DFT results

| Crystal | Symmetry | Case | Functional | Remark | Result |
|---|---|---|---|---|---|
| Ag1 Al1 | P6̄m2, #187 | ε_biax = +0.8% in the (0001) plane | SCAN | - | density of states within about 0.2 eV of the Fermi energy 0.245 states/eV per atom; average v_F 9.785 10⁵ m/s; E_strained − E_unstrained 0.888 meV per atom; mean in-plane normal stress in the tension-positive convention 1.335 GPa |
| fluorite-type CoSi₂ | - | - | PW91 | - | density of states within about 0.2 eV of the Fermi energy 0.356 states/eV per atom; average v_F 7.306 10⁵ m/s |
| Mo1 Re1 Se4 | P6̄m2, #187 | - | rev-vdW-DF2 | - | density of states within about 0.2 eV of the Fermi energy 0.589 states/eV per atom; degree of spin polarisation around E_F 10.09 %; largest on-site spin moment 0.304 Bohr magnetons |
| Au3 Cu1 Sn4 | P2/m, #10 | - | r2SCAN | - | density of states within about 0.2 eV of the Fermi energy 0.321 states/eV per atom |
| half-Heusler MgCuBi | - | (110) plane strained biaxially by +2.25%, remaining dimensions unchanged | r2SCAN | - | density of states within about 0.2 eV of the Fermi energy 0.170 states/eV per atom; average v_F 7.236 10⁵ m/s; E_strained − E_unstrained 9.866 meV per atom; mean in-plane normal stress in the tension-positive convention 3.043 GPa |
| AgPbF6 | P-1 | - | WC | doubtful: it relaxed to a cell whose proportions differ from the given one's by over 8% | density of states within about 0.2 eV of the Fermi energy 0.630 states/eV per atom |
| Co1 Cu1 | P6̄m2, #187 | - | LDA | - | density of states within about 0.2 eV of the Fermi energy 1.189 states/eV per atom; average v_F 2.809 10⁵ m/s; degree of spin polarisation around E_F -66.21 %; largest on-site spin moment 1.449 Bohr magnetons |
| Rh1 Ti2 | I4/mcm, #140 | same cell size and shape as Zr₂Rh | LDA | - | density of states within about 0.2 eV of the Fermi energy 1.604 states/eV per atom |
| CrCoBr4 | Cmmm | at 4 GPa | PBEsol | doubtful | density of states within about 0.2 eV of the Fermi energy 0.699 states/eV per atom |
| ZrTiC2 | R-3m | - | optB86b-vdW | - | density of states within about 0.2 eV of the Fermi energy 0.155 states/eV per atom; average v_F 5.382 10⁵ m/s |
| Cu2 P2 Zr1 | P3̄m1, #164 | +2.4% strain along [0001], no Poisson relaxation | PBEsol+SOC | - | density of states within about 0.2 eV of the Fermi energy 0.156 states/eV per atom |
| B1 C1 La1 | I4mm, #107 | - | PBEsol | - | density of states within about 0.2 eV of the Fermi energy 0.565 states/eV per atom; average v_F 3.122 10⁵ m/s |
| C1 Na6 S1 | P6̄m2, #187 | - | PBE | - | density of states within about 0.2 eV of the Fermi energy 0.222 states/eV per atom |
| Mo1 W1 | R3̄m, #166 | P = 6 GPa | revPBE | - | density of states within about 0.2 eV of the Fermi energy 0.747 states/eV per atom; average v_F 6.879 10⁵ m/s |
| C2 N2 Ta1 W3 | Pmm2, #25 | ε_biax = +2% in the (001) plane | PBEsol | - | density of states within about 0.2 eV of the Fermi energy 0.223 states/eV per atom; E_strained − E_unstrained 22.36 meV per atom; mean in-plane normal stress in the tension-positive convention 16.94 GPa |
| Ge1 Hf2 Si3 Ti2 | Pm, #6 | - | PBE | - | density of states within about 0.2 eV of the Fermi energy 0.320 states/eV per atom |